Computed values

With LAK on r2SCAN geometries, we obtain for an O atom (bonded to 2 Ga and 1 Zn; 3.76 Å from the defect) at interstitial H (charge +1; as a hydroxyl; nearest metals Ga at 2.4 Å, Ga at 2.4 Å, Ga at 2.8 Å, Zn at 2.9 Å and Ga at 3.0 Å) in a-Ga-Zn-O (cation ratio Ga:Zn = 5:1) (remark: such values missed their lab check; a learned potential made the glass) a nuclear quadrupole coupling constant C_Q of ¹⁷O of 5.75 MHz.

With LAK on r2SCAN geometries, we obtain for an O atom (bonded to 1 In, 2 Ga and 1 Zn at 1.86 to 2.35 Å) in amorphous In-Ga-Zn oxide (In:Ga:Zn = 1:2:1) (defect-free, quenched sample 8) (remark: such values missed their lab check; a learned potential made the glass) a nuclear quadrupole coupling constant C_Q of ¹⁷O of 1.91 MHz.

With r2SCAN, we obtain for an O atom (bonded to 1 In, 1 Ga and 2 Zn; 2.92 Å from the defect) at an O vacancy holding one H (charge -1; as H on metal; the missing O was bonded to 1 In, 2 Ga and 1 Zn; nearest metals Ga at 1.5 Å, Zn at 1.7 Å, In at 2.4 Å, Ga at 2.5 Å and Ga at 2.9 Å) in amorphous InGaZnO4 (remark: such values missed their lab check; a learned potential made the glass; it may ionize in a larger cell; metals trap two of the electrons, and in HSE06 such forms are almost never as stable as charge +1; the sign means little, as η is near 1) a nuclear quadrupole coupling constant C_Q of ¹⁷O of -2.17 MHz and an asymmetry parameter η of the electric field gradient tensor of 0.95.

Calculations on an O atom (bonded to 3 Ga; 3.64 Å from the defect) at interstitial H (charge +1; as a hydroxyl; nearest metals Zn at 2.3 Å, Ga at 2.4 Å, Zn at 2.5 Å, Ga at 2.7 Å and Ga at 3.2 Å) in amorphous Ga-Zn oxide (Ga:Zn = 2:1) with LAK on r2SCAN geometries (remark: such values missed their lab check; a learned potential made the glass; includes a lasting rearrangement of the glass) yield a nuclear quadrupole coupling constant C_Q of ¹⁷O of 4.88 MHz.

Calculations on an O atom (bonded to 1 In and 3 Ga at 1.92 to 2.20 Å) in amorphous In-Ga-Zn oxide (In:Ga:Zn = 1:4:1) (defect-free, quenched sample 7) with r2SCAN with semicore states (remark: such values missed their lab check; a learned potential made the glass) yield a nuclear quadrupole coupling constant C_Q of ¹⁷O of 2.49 MHz.

With r2SCAN, we obtain for an O atom (neighbours Ga at 1.86 Å (which has 4 O), In at 2.12 Å (6 O), In at 2.14 Å (5 O); 2.58 Å from the defect) at interstitial H (charge -1; as H on metal; nearest metals In at 1.8 Å, In at 1.8 Å, Ga at 3.0 Å, Ga at 3.1 Å and In at 3.3 Å) in amorphous In-Ga oxide (In:Ga = 2:1) (remark: such values missed their lab check; a learned potential made the glass; usually not the lowest form at this charge) a nuclear quadrupole coupling constant C_Q of ¹⁷O of 4.39 MHz and an asymmetry parameter η of the electric field gradient tensor of 0.13.

With HSE06 on r2SCAN geometries, we obtain for an O atom (bonded to 3 Ga; to 1 In and 3 Ga without the defect; 2.37 Å from the defect) at an O vacancy (charge +2; the missing O was bonded to 1 In and 2 Ga; nearest metals Ga at 1.7 Å, Ga at 2.3 Å, In at 2.5 Å, Ga at 3.0 Å and Ga at 3.2 Å) in a-In-Ga-O (cation ratio In:Ga = 1:5) (remark: such values missed their lab check; a learned potential made the glass) a nuclear quadrupole coupling constant C_Q of ¹⁷O of 5.74 MHz.

With HSE06 on r2SCAN geometries, we obtain for an O atom (bonded to 3 Ga; 3.97 Å from the defect) at interstitial H (charge +1; as a hydroxyl; nearest metals Ga at 2.4 Å, Ga at 2.4 Å, Ga at 3.0 Å, Ga at 3.1 Å and In at 3.4 Å) in a-In-Ga-O (cation ratio In:Ga = 1:2) (remark: such values missed their lab check; a learned potential made the glass) a nuclear quadrupole coupling constant C_Q of ¹⁷O of 5.54 MHz.

Calculations on an O atom (bonded to 4 In; 3.16 Å from the defect) at interstitial H (charge -1; as H on metal; nearest metals In at 1.9 Å, In at 2.7 Å, In at 2.9 Å, In at 3.1 Å and In at 3.2 Å) in a-In$_2$O$_3$ with HSE06 on r2SCAN geometries (remark: such values missed their lab check; a learned potential made the glass; usually not the lowest form at this charge) yield a nuclear quadrupole coupling constant C_Q of ¹⁷O of 2.22 MHz.

With r2SCAN, we obtain for an O atom (bonded to 1 In and 2 Zn; 3.59 Å from the defect) at an O vacancy (charge +2; the missing O was bonded to 3 In and 1 Zn; nearest metals Zn at 2.1 Å, In at 2.4 Å, In at 2.5 Å, In at 3.0 Å and Zn at 3.7 Å) in amorphous In-Zn oxide (In:Zn = 2:1) (remark: such values missed their lab check; a learned potential made the glass; includes a lasting rearrangement of the glass) a nuclear quadrupole coupling constant C_Q of ¹⁷O of 4.74 MHz and an asymmetry parameter η of the electric field gradient tensor of 0.52.

With r2SCAN, we obtain for an O atom (bonded to 4 Ga; 3.97 Å from the defect) at interstitial H (charge +1; as a hydroxyl; nearest metals Ga at 2.4 Å, Ga at 2.5 Å, Ga at 2.5 Å, Ga at 2.6 Å and Ga at 3.0 Å) in amorphous Ga2O3 (remark: such values missed their lab check; a learned potential made the glass) a nuclear quadrupole coupling constant C_Q of ¹⁷O of 2.21 MHz and an asymmetry parameter η of the electric field gradient tensor of 0.40.

With HSE06 on r2SCAN geometries, we obtain for an O atom (bonded to 2 In and 2 Zn; 3.59 Å from the defect) at an O vacancy holding one H (charge +1; as H on metal; the missing O was bonded to 1 In and 3 Zn; nearest metals In at 2.0 Å, Zn at 2.1 Å, Zn at 2.3 Å, Zn at 3.1 Å and Zn at 3.2 Å) in a-In-Zn-O (cation ratio In:Zn = 1:5) (remark: such values missed their lab check; a learned potential made the glass) a nuclear quadrupole coupling constant C_Q of ¹⁷O of 3.94 MHz.

Calculations on an O atom (bonded to 3 In and 1 Zn; to 3 In without the defect; 3.56 Å from the defect) at an O vacancy (charge +2; the missing O was bonded to 4 In; nearest metals In at 1.7 Å, In at 2.5 Å, In at 2.7 Å, In at 2.7 Å and Zn at 3.5 Å) in amorphous In-Zn oxide (In:Zn = 1:1) with r2SCAN (remark: such values missed their lab check; a learned potential made the glass; the structure isn't a minimum in HSE06) yield a nuclear quadrupole coupling constant C_Q of ¹⁷O of 2.36 MHz and an asymmetry parameter η of the electric field gradient tensor of 0.76.

With LAK on r2SCAN geometries, we obtain for an O atom (bonded to 1 Ga and 2 Zn at 1.84 to 1.97 Å) in In-Ga-Zn oxide (amorphous, 1:3:6 metal atomic ratio) (defect-free, quenched sample 6) (remark: such values missed their lab check; a learned potential made the glass) a nuclear quadrupole coupling constant C_Q of ¹⁷O of 4.75 MHz.

Calculations on an O atom (bonded to 4 Zn; 3.16 Å from the defect) at an O vacancy holding two H (charge +2; as one H on metal and a hydroxyl; the missing O was bonded to 1 Ga and 3 Zn; nearest metals Ga at 1.8 Å, Zn at 1.9 Å, Zn at 2.5 Å, Ga at 3.2 Å and Zn at 3.2 Å) in amorphous Ga-Zn oxide (Ga:Zn = 1:5) with HSE06 on r2SCAN geometries (remark: such values missed their lab check; a learned potential made the glass) yield a nuclear quadrupole coupling constant C_Q of ¹⁷O of 1.99 MHz.

With HSE06 on r2SCAN geometries, we obtain for an O atom (bonded to 3 In and 1 Zn; 2.38 Å from the defect) at an O vacancy (charge +2; the missing O was bonded to 2 In and 1 Ga; nearest metals Ga at 1.7 Å, In at 2.1 Å, In at 2.3 Å, In at 3.2 Å and Ga at 3.3 Å) in In-Ga-Zn oxide (amorphous, 3:1:1 metal atomic ratio) (remark: such values missed their lab check; a learned potential made the glass) a nuclear quadrupole coupling constant C_Q of ¹⁷O of -1.69 MHz.